Calculated properties

* Zr2Ti in P-62m: DFT (r2SCAN) shortest Zr–Ti bond length 3.07 angstrom, shortest Zr–Zr bond length 3.10 angstrom
* monoclinic InSe3Si (001) in C2/m, Se termination above Si, from the bulk band edges: hybrid DFT (HSE06) conduction band minimum below the vacuum level 4.31 eV